Computed values

formula & symmetry & system & method & remark & result \\
\hline
tin(IV) oxide & P4_2/mnm & (110) cleavage, rutile-type structure, cut between atomic planes 0.75 Å apart, with O outermost on both sides & DFT-r2SCAN & - & tensile stress across the cleavage plane when rigidly opened by 0.15 Å 19.2 GPa; tensile stress across the cleavage plane when rigidly opened by 0.3 Å 26.2 GPa; tensile stress across the cleavage plane when rigidly opened by 0.45 Å 27.4 GPa; tensile stress across the cleavage plane when rigidly opened by 0.6 Å 25.6 GPa; tensile stress across the cleavage plane when rigidly opened by 0.8 Å 21.6 GPa; tensile stress across the cleavage plane when rigidly opened by 1.05 Å 16.0 GPa \\
platinum & Fm-3m & (311) cleavage, cut between atomic planes 1.19 Å apart & DFT-r2SCAN & a lower, probably false magnetic state was set aside & tensile stress across the cleavage plane when rigidly opened by 0.15 Å 15.6 GPa; tensile stress across the cleavage plane when rigidly opened by 0.3 Å 23.7 GPa; tensile stress across the cleavage plane when rigidly opened by 0.45 Å 26.8 GPa; tensile stress across the cleavage plane when rigidly opened by 0.55 Å 27.3 GPa; tensile stress across the cleavage plane when rigidly opened by 0.6 Å 27.2 GPa; tensile stress across the cleavage plane when rigidly opened by 0.8 Å 25.4 GPa \\
iridium & Fm-3m & cleavage along a (111) plane decorated with N interstitials, 3.91 N per nm² or 1 per 4 primitive cells of the plane, neutral cell, cut between atomic planes 2.22 Å apart & DFT-r2SCAN & - & tensile stress across the cleavage plane when rigidly opened by 2.2 Å 2.56 GPa \\
aluminium nitride & P6_3mc & (10-10) cleavage through a layer of substitutional C on Al sites, wurtzite structure, 1.62 C per nm² or 1 per 4 primitive cells of the plane, neutral cell, cut between atomic planes 1.79 Å apart, with Al and N outermost on both sides & DFT-r2SCAN & - & tensile stress across the cleavage plane when rigidly opened by 0.25 Å 40.1 GPa; tensile stress across the cleavage plane when rigidly opened by 0.41 Å 46.3 GPa; tensile stress across the cleavage plane when rigidly opened by 0.45 Å 46.4 GPa; tensile stress across the cleavage plane when rigidly opened by 0.65 Å 38.6 GPa; tensile stress across the cleavage plane when rigidly opened by 0.9 Å 30.3 GPa; tensile stress across the cleavage plane when rigidly opened by 1.4 Å 17.3 GPa \\